DFT results

[GFN1-xTB (tight binding)] wurtzite BP: calculated band gap Eg = 2.57 eV [experimental value: BP (sphalerite): band gap 2.1 eV (298 K, approximate)]